{"formula": "unsupported single-layer h-BN containing one B monovacancy (V_B) with a single He atom on it", "case": "at the transition state for passing through", "xc": "r²SCAN+rVV10", "deformation energy of the sheet [eV]": 0.65, "net spin moment [μB]": 1, "size of the largest atomic moment that opposes the main one (in its PAW sphere) [μB]": 0.65, "size of the largest atomic moment (in its PAW sphere) [μB]": 0.66}
{"formula": "one Cs atom on a free-standing h-BN monolayer with a four-atom vacancy (one N atom plus its three nearest neighbors removed)", "case": "at the transition state for passing through", "xc": "r²SCAN+rVV10", "deformation energy of the sheet [eV]": 0.61}
{"formula": "one Al atom on free-standing monolayer 1H-WS2 with one S vacancy in the upper face", "case": "at the transition state for passing through", "xc": "r²SCAN+rVV10", "deformation energy of the sheet [eV]": 7.59}
{"formula": "K adatom on a free-standing 1H-MoTe2 monolayer with a V_Te2 column vacancy (top and bottom Te of the same column missing)", "case": "at the transition state for passing through", "xc": "r²SCAN+rVV10", "remark": "the highest hop lies on one face, not in the crossing", "deformation energy of the sheet [eV]": 2.88}